{"compound": "clean Cu(111)", "system": "aniline adsorbed, lateral cell area 0.88 nm², under 10 Pa of gas", "method": "transition-state theory on optB88-vdW//r2SCAN+rVV10", "remark": "not checked against measurements", "log₁₀ of the equilibrium fractional surface coverage of the undissociated molecule at 250 °C, reactions excluded": -4.5}
{"compound": "clean Mo(110)", "system": "(cyclopentadienyl)tris(dimethylamido)hafnium adsorbed, lateral cell area 1.12 nm², under 10 Pa of gas", "method": "transition-state theory on r2SCAN+rVV10", "log₁₀ of the equilibrium fractional surface coverage of the undissociated molecule at 250 °C, reactions excluded": 0.0}
{"compound": "clean Ru(0001)", "system": "H2O adsorbed on a full inhibitor layer of bis(dimethylamino)dimethylsilane (bound by SiMe2(NMe2)2 → SiC6H17N2* + ½ H2; 1.9 per nm²), lateral cell area 1.57 nm², under 10 Pa of gas", "method": "transition-state theory on r2SCAN+rVV10", "remark": "this method missed its lab check on layers' densities and losses; the reference surface relaxed to a lower form", "log₁₀ of the equilibrium fractional surface coverage of the undissociated molecule at 250 °C, reactions excluded": -6.6}
{"compound": "OH-terminated amorphous Al₂O₃ (7.2 OH nm⁻²)", "system": "bis(ethylcyclopentadienyl)ruthenium adsorbed on a full inhibitor layer of acetic acid (bound by AcOH + OH* → C2H3O2* + H2O; 5.4 per nm²), less one molecule per cell,, lateral cell area 1.11 nm², under 10 Pa of gas", "method": "transition-state theory on r2SCAN+rVV10", "remark": "not checked against measurements; one patch of a glass that a learned potential made; the reference layer relaxed to a lower form; the slab has a lower form; with estimated vibrations", "log₁₀ of the equilibrium fractional surface coverage of the undissociated molecule at 250 °C, reactions excluded": -7.0}
{"compound": "NH₂/NH-terminated amorphous Si₃N₄ (4.3 NH₂/nm², 4.3 NH/nm²)", "system": "tricarbonyl(cycloheptatriene)molybdenum adsorbed on a full inhibitor layer of butanal (bound by butanal → C4H8O*; 0.9 per nm²), lateral cell area 1.16 nm², under 10 Pa of gas", "method": "transition-state theory on HSE06-D3(BJ)//r2SCAN+rVV10", "remark": "not checked against measurements; one patch of a glass that a learned potential made; the slab has a lower form; with estimated vibrations", "log₁₀ of the equilibrium fractional surface coverage of the undissociated molecule at 250 °C, reactions excluded": -5.1}
{"compound": "clean W(110)", "system": "tetrakis(dimethylamido)hafnium adsorbed on a full inhibitor layer of benzotriazole (bound by benzotriazole → C6H5N3*; 2.0 per nm²), less one molecule per cell,, lateral cell area 1.48 nm², under 10 Pa of gas", "method": "transition-state theory on optB88-vdW//r2SCAN+rVV10", "remark": "not checked against measurements; with estimated vibrations", "log₁₀ of the equilibrium fractional surface coverage of the undissociated molecule at 250 °C, reactions excluded": -1.3}
{"compound": "bare C54-TiSi₂(001) slab", "system": "MoCl5 adsorbed on a full inhibitor layer of (dimethylamino)trimethylsilane (bound by SiMe3(NMe2) → SiC3H9* + C2H6N*; 1.3 per nm²), lateral cell area 1.57 nm², under 10 Pa of gas", "method": "transition-state theory on r2SCAN+rVV10", "remark": "not checked against measurements; the slab has a lower form; with estimated vibrations", "log₁₀ of the equilibrium fractional surface coverage of the undissociated molecule at 400 °C, reactions excluded": 0.0}
{"compound": "bare (100) face of TiN", "system": "hexanethiol adsorbed, lateral cell area 1.16 nm², under 10 Pa of gas", "method": "transition-state theory on r2SCAN+rVV10", "remark": "not checked against measurements; crowded by its periodic images", "log₁₀ of the equilibrium fractional surface coverage of the undissociated molecule at 250 °C, reactions excluded": -2.4}
{"compound": "SiOCH, modeled as methylated amorphous SiO₂ with 2.8 Si-CH₃ and 1.4 OH per nm²", "system": "bis(ethylcyclopentadienyl)ruthenium adsorbed on a full inhibitor layer of butyltrihydroxysilane (bound by Si(nBu)(OH)3 → SiC4H11O3* + H*; 2.8 per nm²), less one molecule per cell,, lateral cell area 1.45 nm², under 10 Pa of gas", "method": "transition-state theory on ωB97M-V//r2SCAN+rVV10", "remark": "not checked against measurements; one patch of a glass that a learned potential made; the slab may have a lower form; with estimated vibrations", "log₁₀ of the equilibrium fractional surface coverage of the undissociated molecule at 250 °C, reactions excluded": -5.3}
{"compound": "OH-terminated amorphous TiO₂ (4.1 OH nm⁻²)", "system": "H2 adsorbed on a full inhibitor layer of ethanol (bound by EtOH + OH* → C2H5O* + H2O; 4.1 per nm²), lateral cell area 1.46 nm², under 10 Pa of gas", "method": "transition-state theory on ωB97M-V//r2SCAN+rVV10", "remark": "r2SCAN+rVV10 missed its lab check on layers' densities and losses; one patch of a glass that a learned potential made", "log₁₀ of the equilibrium fractional surface coverage of the undissociated molecule at 250 °C, reactions excluded": -7.3}
{"compound": "OH-terminated amorphous HfO₂ (6.7 OH nm⁻²)", "system": "(cyclopentadienyl)tris(dimethylamido)hafnium adsorbed on a full inhibitor layer of bis(dimethylamino)dimethylsilane (bound by SiMe2(NMe2)2 + H* → SiC4H12N* + C2H7N; 1.7 per nm²), lateral cell area 1.19 nm², under 10 Pa of gas", "method": "transition-state theory on HSE06-D3(BJ)//r2SCAN+rVV10", "remark": "not checked against measurements; one patch of a glass that a learned potential made; with estimated vibrations", "log₁₀ of the equilibrium fractional surface coverage of the undissociated molecule at 250 °C, reactions excluded": -7.5}
{"compound": "hydroxylated monoclinic ZrO2(-111), with 4.5 bridging OH per nm²", "system": "tricarbonyl(trimethylenemethane)ruthenium adsorbed, 1.33 nm² cell, gas at 10 Pa", "method": "transition-state theory on optB88-vdW//r2SCAN+rVV10", "remark": "not checked against measurements", "log₁₀ of the equilibrium fractional surface coverage of the undissociated molecule at 250 °C, reactions excluded": -6.6}